Computed values

## TaIrSi(110) surface (No. 62), 6.5 Å slab
DFT-PBEsol results
surface energy: 3.0 J/m²